DFT results

r²SCAN run on Ba3Te2O9 in R-3c, #167, at 300 K finished: ω at 50% κ_ph accumulation = 79 cm^-1, ω at 90% κ_ph accumulation = 354 cm^-1
r2SCAN+U run on SrV2(P2O7)2 in P-1, at 300 K finished: ω at 50% κ_ph accumulation = 87 cm^-1, ω at 90% κ_ph accumulation = 323 cm^-1
r²SCAN run on arsenopyrite-type FeAsTe, at 600 K finished: ω at 50% κ_ph accumulation = 75 cm^-1, ω at 90% κ_ph accumulation = 137 cm^-1
r2SCAN+rVV10 run on CsDyCdSe3 in Cmcm, #63, at 600 K finished: ω at 50% κ_ph accumulation = 35 cm^-1, ω at 90% κ_ph accumulation = 104 cm^-1
r2SCAN+U run on Ni(VO)2(PO4)2 in P21/c, #14, at 300 K finished: ω at 50% κ_ph accumulation = 67 cm^-1, ω at 90% κ_ph accumulation = 242 cm^-1
r²SCAN run on Nd2WO6 in P212121, #19, at 600 K finished: ω at 50% κ_ph accumulation = 41 cm^-1, ω at 90% κ_ph accumulation = 109 cm^-1
r2SCAN+U run on Zn2MnO3 in Cc, at 300 K finished: ω at 50% κ_ph accumulation = 68 cm^-1, ω at 90% κ_ph accumulation = 146 cm^-1
r²SCAN run on BaCaSi in P4/nmm, #129, at 300 K finished: ω at 50% κ_ph accumulation = 55 cm^-1, ω at 90% κ_ph accumulation = 170 cm^-1
r²SCAN run on Sr2BiInO6 in P21/c, #14, at 600 K finished: ω at 50% κ_ph accumulation = 56 cm^-1, ω at 90% κ_ph accumulation = 241 cm^-1
r²SCAN run on ZnO in P63mc, at 300 K finished: ω at 50% κ_ph accumulation = 72 cm^-1, ω at 90% κ_ph accumulation = 165 cm^-1
r²SCAN run on spinel ZnAl2Se4, at 300 K finished: ω at 50% κ_ph accumulation = 51 cm^-1, ω at 90% κ_ph accumulation = 124 cm^-1
r²SCAN run on bridgmanite (MgSiO3) in Pnma, #62, at 300 K finished: ω at 50% κ_ph accumulation = 131 cm^-1, ω at 90% κ_ph accumulation = 399 cm^-1
r²SCAN run on Ba2ZrSnO6 in Fm-3m, at 300 K finished: ω at 50% κ_ph accumulation = 92 cm^-1, ω at 90% κ_ph accumulation = 289 cm^-1
r²SCAN run on Y2WO6 in P42/mnm, #136, at 600 K finished: ω at 50% κ_ph accumulation = 65 cm^-1, ω at 90% κ_ph accumulation = 208 cm^-1
r²SCAN run on SmPS4 in I41/acd, #142, at 600 K finished: ω at 50% κ_ph accumulation = 31 cm^-1, ω at 90% κ_ph accumulation = 60 cm^-1
r2SCAN+U run on ZnCo2SbO6 in P1, #1, at 300 K finished: ω at 50% κ_ph accumulation = 65 cm^-1, ω at 90% κ_ph accumulation = 156 cm^-1